First-principles data

formula; symmetry; functional; formation enthalpy [eV atom⁻¹]
GeSiO4; Pmn21; DFT-PBE; -1.98
lanthanum bismuth selenide (LaBi3Se4); Pm-3m; DFT-PBE; -0.60